nickel monoaluminide (Pm-3m), step running parallel to [010] on Al-terminated (100) terraces, unreconstructed, one layer high / r2SCAN+rVV10 on rescaled PBEsol geometries (remark: this method missed its lab check; not converged with the slab's thickness or the k-mesh) / formation energy per unit step length extrapolated to the non-interacting step limit from terrace widths between 5.7 and 14.3 Å 13.2 meV/Å
reaction Mo(CH2CHCH2)Cp(CO)2* → Mo(cyclo[CCHCHCHCH])(CH2CHCH2)(CO)2* + H* on Mo(110) precovered with 1.1 (Cp) per nm², 1.75 nm² cell / rev-vdW-DF2 (remark: this method missed its lab check on clean surfaces' barriers) / energy of the activated complex relative to the reactant in the gas phase -4.30 eV / transition-state energy relative to that on the clean surface, both referenced to the gas phase -0.08 eV
ZrNiSi (Pnma), r2SCAN structure, axes b < a < c / PBEsol + Boltzmann transport with a constant mean free path (remark: not checked against measurements) / transverse ordinary magnetoresistance Δρ/ρ$_0$ (three-axis mean, B × mean free path = 100 T·nm) 3.2 % / transverse ordinary magnetoresistance Δρ/ρ$_0$ (three-axis mean, B × mean free path = 1000 T·nm) 100 % / orbital contribution to the longitudinal magnetoresistance at Bλ = 100 T nm, averaged over x, y and z 1.0 % / orbital contribution to the longitudinal magnetoresistance at Bλ = 1000 T nm, averaged over x, y and z 13 %
amorphous gallium zinc oxide with an atomic Ga:Zn ratio of 5:1, O atom (bonded to 2 Ga and 1 Zn at 1.83 to 1.96 Å), defect-free, quenched sample 1 / r2SCAN meta-GGA (remark: such values missed their lab check; a learned potential made the glass) / electric quadrupole coupling constant C_Q of the O-17 nucleus 4.84 MHz / electric-field-gradient (EFG) asymmetry η 0.36